Calculated properties

Formula; Symmetry; Theory; Bulk modulus B [GPa]; expt.
ordered ZnSe₀.₂S₀.₆Te₀.₂; Cm, no. 8; r2SCAN; 68; -
Nb-Mo-W compound Nb₆MoW₅; Imm2, no. 44; PET-MAD-S 1.6 (machine-learned potential); 168; -
Ti-Mo-Ru compound TiMoRu₂; Cmcm, no. 63; PET-OMat-S (machine-learned potential); 233; -
lead hafnate (PbHfO₃); P2₁/m, no. 11; PBEsol; 87; PbHfO3 (orthorhombic perovskite, Pbam): bulk modulus 142 GPa